Simulation summary

r²SCAN predicts that an interstitial hydrogen atom in cubic CaF₂ (total magnetic moment 1 μB for q = 0 and 0 μB for q = -1) (remark: one charge is never the lowest (negative U); such barriers missed their lab check, and real ones can be far lower) has a classical electron capture barrier at charge 0 from the configuration coordinate diagram of 0.24 eV, an activation barrier for capture of an electron at charge 0, Marcus model of 0.21 eV, a classical activation energy for hole capture at charge -1, from the CC diagram of 0.88 eV and a nonradiative hole capture barrier in the Marcus approximation, charge state -1 before capture of 0.83 eV.

r²SCAN gives the 36 Ga atoms in amorphous indium gallium zinc oxide with an atomic ratio of In:Ga:Zn = 2:3:1 (defect-free, melt-quenched sample 3) (remark: such values missed their lab check; a learned potential made the glass) an overall mean magnitude of the ⁷¹Ga NMR quadrupolar coupling C_Q of 15.0 MHz, a mean absolute ⁷¹Ga quadrupolar coupling constant C_Q over the 22 sites coordinated by 4 O atoms of 16.1 MHz and a mean absolute ⁷¹Ga quadrupolar coupling constant C_Q over the 14 sites coordinated by 5 O atoms of 13.1 MHz.

rev-vdW-DF2//r²SCAN+rVV10 predicts that the etch step (*Si)SiI3 + I2(g) → *SiI + SiI4(g) (I2 breaking the last Si-Si back bond; once the site has reacted with 2 HI) on Si(111), with one H on each top Si atom (1.15 nm² cell) (remark: not checked against measurements) has an E_ads = E(surface + reactant) − E(surface) − E(reactant) of -0.62 eV.

HSE predicts that an interstitial helium atom in cubic Y₂O₃ in Ia3̄ (in the energetically most favorable arrangement on its migration route) (remark: not checked against measurements) has a lowest principal elastic dipole moment at charge 0 (positive sign: defect expands the lattice) of 1.7 eV, a middle principal value of the elastic dipole tensor Pij at q = 0 (positive = expands the crystal) of 2.0 eV and a largest principal value of the elastic dipole tensor in charge state 0 (positive for lattice expansion) of 2.0 eV.

r²SCAN-D4//ωB97X-D3(BJ) gives the gas-phase ligand exchange Ti(CH3)CpCl2 + Al(CH3)3 → Ti(CH3)2CpCl + Al(CH3)2Cl (remark: not checked against measurements) an enthalpy of the singlet transition state for step 1 of 2 relative to the separated reactants at 298 K of -23.4 kJ/mol.

HISS predicts that Co on Al's site in alpha-Al2O3 in R-3c (net spin 3 μB at charge -1 and 2 μB at charge -2) (remark: such values missed their lab check) has a vertical photoluminescence energy for electron capture at charge -1 of 0.91 eV, an E_abs for electron photoemission to the conduction band from q = -2 (vertical) of 3.24 eV, a vertical photoluminescence energy for hole capture at charge -2 of 6.21 eV and an E_opt (vertical), hole photoionization to the valence band from charge -1 of 8.53 eV.

HSE06 ΔSCF on r²SCAN+rVV10 geometries predicts that an N atom (in C6H17N3Zr; bonded to 2 C and Zr; N-C 1.35 to 1.46 Å, N-Zr 2.10 Å) of the adsorbed product of the step O-Zr(NMe2)3* + H → O-Zr(NMe2)2(NMeCH2)* + H2 (earlier: Zr(NMe2)4 binds at O-H and loses NMe2 as HNMe2) on SiO₂(101) (α-cristobalite, single SiOH: 4.9 nm⁻²) (0.61 nm⁻² coverage) (remark: its lab check passed, but had no case like this; the product may have lower forms) has a N 1s core ionization energy (relative to the vacuum level of the surface with no adsorbate, calibrated using one experimental peak) of 403.47 eV.

r²SCAN+rVV10//rev-vdW-DF2 predicts that the reaction Ru(C2H5)Cp(CO)2* → Ru(CH3CH)Cp(CO)2* + H* on NH-precovered Ru(0001) (7.5 nm⁻²) (supercell area of 1.59 nm²) (remark: the same calculation in rev-vdW-DF2 missed its lab check on clean surfaces' barriers; the layer has a lower arrangement that the search missed; only an estimate, as no saddle converged) has an ETS − EIS, with the adsorbed reactant as initial state of 0.59 eV, a transition-state energy relative to the gas-phase reactant of -1.94 eV and a transition-state destabilization relative to the clean surface, both energies referenced to the gas (positive = less stable) of 1.12 eV.

HSE gives a Si dangling bond (backed by two Si and one O) with added F near the interface of Al-doped HfO2/SiO2 on Si(001) (at a depth of 0.6 Å in Si, measured from interface 1 between its upper (001) face and SiO₂) (remark: one site in one model; the site was built around H, so may be tight; a lower structure may be missing; not checked against measurements) an Eb (positive if bound) vs. F_i at a depth of 6.6 Å in Si, at EF = Ev(Si) of 2.70 eV, an energy released on capture of an interstitial F atom from 6.6 Å inside the Si with the Fermi level midway between the VBM and CBM of Si of 3.56 eV and a F binding energy referenced to an interstitial site 6.6 Å inside the Si (Fermi energy at the CBM of Si, positive if favorable) of 3.51 eV.

HSE06+D3(BJ) gives the oxygen vacancy near the interface between amorphous Al₂O₃ and SnO(001) (7.6 Å into the SnO from interface 1, total charge +1, reaction: H in the O vacancy → the vacancy + H on a nearby anion) (remark: one path at one site in one model; not checked against measurements) a ΔE‡ (forward) of 1.70 eV, a back-reaction barrier, Eb,rev of 0.71 eV and a ΔE = E_final − E_initial of 0.99 eV.

r²SCAN-D4//ωB97X-D3(BJ) predicts that the gas-phase dissociative ionization e⁻ + SbMe2(OiPr) → SbMe(OiPr) + CH3⁺ + 2 e⁻ (remark: not checked against measurements) has a thermochemical reaction threshold ΔE(0 K) of 12.44 eV.

harmonic transition-state theory on rev-vdW-DF2 gives iodine transfer from adsorbed SiF₂I₂ to the Si-terminated (101̄1) surface of hexagonal MoSi₂ to form adsorbed SiF₂I (remark: this method missed its lab check on barriers) a log10 of the forward rate constant in s⁻¹ at 200 °C of 8.6, a log10 of the forward rate constant in s⁻¹ at 300 °C of 9.3, a log10 of the forward rate constant in s⁻¹ at 400 °C of 9.7 and a log₁₀ of the surface reaction probability per collision from the gas phase at 300 °C of -3.4.

r²SCAN predicts that an O atom (bonded to 3 In and 2 Zn; 2.65 Å from the defect) at an O vacancy (charge +2; the missing O was bonded to 1 In, 1 Ga and 2 Zn; nearest metals Zn at 1.9 Å, Zn at 2.2 Å, Ga at 2.4 Å, In at 2.6 Å and Zn at 3.1 Å) in amorphous indium gallium zinc oxide with an atomic ratio of In:Ga:Zn = 5:1:6 (remark: not checked against measurements; a learned potential made the glass; without the cell's charged background, about 0.2 eV higher per unit of positive charge; with the core hole its sign may differ) has an initial-state O 1s binding energy relative to the average for oxygen in the defect-free film of -0.03 eV and an initial-state ΔBE(O 1s) vs. the same atom without the defect of 0.25 eV.

r²SCAN gives Zn₂SnO₄ (P₄₁₂₂) with Ta at 3.1×10²¹ cm⁻³ on 25% of Sn sites (periodic dopants in charge state q = 0, undoped lattice parameters from r2SCAN, w/o SOC) (remark: not checked against measurements) an EF − EC (rigid-band approximation, undoped host at the same electron concentration) of 1.912 eV and a Fermi-level DOS of the undoped crystal in the rigid-band approximation (RBA) at the same electron density n of 3.6e+21 per eV per cm³.

HSE gives the silicon-hydrogen pair (Si_Hf–Hᵢ) in monoclinic HfO₂ in P2₁/c (total magnetic moment 0 μB for q = +1 and 1 μB for q = 0) (remark: one charge is never the lowest (negative U); such values missed their lab check) a structural relaxation energy of the q = +1 state from the atomic positions of the q = 0 state of 2.96 eV.

HSE gives hafnium substituting for aluminum in wurtzite AlN (charge 0, spin 1/2, about Cs symmetry, nucleus: Al with 4 N at 1.87 to 1.90 Å, 5.27 Å from the atom with the most spin) (remark: the isotropic part lacks core polarization) a smallest-magnitude principal component of A(²⁷Al) of 16.2 MHz, an aluminum-27 A-tensor principal value ranked second by magnitude of 16.6 MHz and a largest-magnitude principal component of A(²⁷Al) of 19.2 MHz.

PBE0-D3(BJ)/SMD//B3LYP-D4 gives the aqueous cleavage of the Si-N bond of SiF3-NHSi(OH)3 (a cluster model of silicon nitride) by H3PO4 (3 further explicit waters, etchant at 1 mol/L, associative path) (remark: this method missed its lab check) a ΔG‡ of TS4 (H transfer) measured from the separated reactants at 25 °C of -21.2 kJ/mol, a free energy of the adduct INT4 relative to the isolated reactants at 25 °C of -20.8 kJ/mol, a relative Gibbs energy of transition state 5 (Si–N scission, 25 °C, separated reactants = 0) of 4.7 kJ/mol and a product-complex free energy at 25 °C, referenced to the free reactants of -39.9 kJ/mol.

GGA-PBEsol gives an antimony adatom on gold (111) (remark: the same calculation in r2SCAN+rVV10 missed its lab check on barriers) an Ea for hopping along the fast-diffusion direction of 0.197 eV.

r²SCAN ΔSCF gives the carbon-zinc pair (C_O–Zn_In) in bixbyite In₂O₃ in Ia3̄ (charge +3, on the In site with 6 O at 2.13 to 2.23 Å, atom: Zn with 1 C at 1.91 Å and 3 O at 1.95 to 1.98 Å, part of the defect) (remark: such values missed their lab check, which had only other elements) a Zn 2p core-level binding energy shift relative to substitutional Zn on the In site in charge state -1 of 1.84 eV, an initial-state component of the Zn 2p XPS chemical shift, referenced to zinc substituting for indium in the -1 charge state of 2.82 eV and a Zn 2p XPS shift due to final-state effects (referenced to zinc substituting for indium in the -1 charge state) of -0.98 eV.

ωB97X-D3(BJ) predicts that the gas-phase ligand-exchange reaction BBr₃ + SiH(CH₃)₃ → BHBr₂ + SiBr(CH₃)₃ has an entropy change of the reaction at 298 K and 1 bar of 8.9 J/(mol K) and a ZPE contribution to the enthalpy of reaction of 2.9 kJ/mol.

harmonic transition-state theory on rev-vdW-DF2 gives the reaction RuF₅* → RuF₄* + F* on Al-terminated RuAl(100) precovered with 5.6 CH₃ per nm² (supercell area of 1.07 nm²) (remark: this method missed its lab check on clean surfaces' barriers; the layer rearranges into a higher form than its reference, and a lower one may exist; any barrier to entering the layer is left out) a log10 of the probability of reaction per impinging gas molecule at 300 °C, provided the layer does not block it of 0.0.

HSE06 on r²SCAN geometries gives an O atom (bonded to 2 Ga and 1 Zn at 1.80 to 1.93 Å) in amorphous Ga-Zn oxide (Ga:Zn = 5:1) (defect-free, quenched sample 6) (remark: such values missed their lab check; a learned potential made the glass) a ¹⁷O quadrupole coupling constant (C_Q) of 5.09 MHz.

LAK on r²SCAN geometries gives crystalline InAlP₂ (P-4m2) with 6.8×10²⁰ cm⁻³ of Mg impurities at 6.25% In-site occupancy (ordered alloy phase, periodic dopants in the neutral charge state, undoped r2SCAN lattice vectors, spin-orbit effects omitted) (remark: not checked against measurements) a calculated undoped host band gap of 2.322 eV.

rev-vdW-DF2 with HSE06 band edges predicts that an interstitial hydrogen atom in antimonselite (Sb₂Se₃) (μi = μi(pure element) for every species) (remark: a lower state may be missing; not checked against measurements) has a midgap formation energy of 0.35 eV and a q minimizing the formation energy E_f(q) at EF = Eg/2 above the VBM of 1 e.